formula, symmetry, method, net magnetization [μ_B/atom]
InGeTe3, "R-3, no. 148", r2SCAN+rVV10, 0.00
V3Te, "Pm-3n, no. 223", r²SCAN, 0.00